Simulation summary

We ran MVS on Cs₃TaSeTe₃ in R3m, No. 160 and found that its electron effective mass is 1.03 mₑ. We ran WC on V₄Co₅Sb₅ in I-4, No. 82 (-1% biaxial strain in the (100) plane) (remark: doubtful) and found that its electron effective mass is 1.01 mₑ. When CeNF in R-3m (on the lattice of ThNF) is calculated with HSE, the electron effective mass is 4.86 mₑ. When Ne in Fm-3m (at 4 GPa) is calculated with DFT-LDA, the electron effective mass is 0.69 mₑ. Experimentally, Ne (solid, Fm-3m) at ambient pressure has an electron mass of 0.5 m_e (from Wannier series of methyl iodide impurity, impurity absorption spectra).